crystal	functional	remark	result
the Ru-rich antiphase boundary on (2 1 0) with displacement vector 1/2[1 -1 1] in CsCl-type RuAl	PBEsol	not checked against measurements	antiphase boundary energy (at the chemical potential of elemental Al) 1.605 J/m²
Al-rich APB on (1 1 1) with R = 1/2[1 -1 1] in CsCl-type NiAl	PBEsol	not checked against measurements	antiphase boundary energy (at the chemical potential of elemental Al) 0.336 J/m²
Au-rich antiphase boundary on (1 1 1) with displacement vector 1/2[1 0 0] in fluorite AuAl2	r2SCAN	not checked against measurements	antiphase boundary energy (at the chemical potential of elemental Al) 0.887 J/m²
Lu-rich antiphase boundary on (1 0 0) with displacement vector 1/2[1 -1 0] in L12 Al3Lu	RPBE	not checked against measurements	antiphase boundary energy (at the chemical potential of elemental Al) 0.858 J/m²
antiphase boundary on (0 0 1) with displacement vector 1/2[1 0 0] in fluorite CoSi2	r2SCAN	not checked against measurements	antiphase boundary energy 0.661 J/m²
the a fault with a vector of about [0 -0.5 0.33], which began as the Mo-rich antiphase boundary on (0 0 1) with displacement vector 1/3[0 0 1] in C11b MoSi2	RPBE	not checked against measurements; it slid to another displacement vector as it relaxed	antiphase boundary energy (at the chemical potential of elemental Si) 1.852 J/m²
the antiphase boundary on (1 0 0) with displacement vector 1/3[0 0 1] in C11b WSi2	RPBE	not checked against measurements	antiphase boundary energy 2.092 J/m²
the Ir-rich antiphase boundary on (1 1 1) with displacement vector 1/2[1 -1 1] in CsCl-type IrAl	PBEsol	not checked against measurements	antiphase boundary energy (at the chemical potential of elemental Al) 3.011 J/m²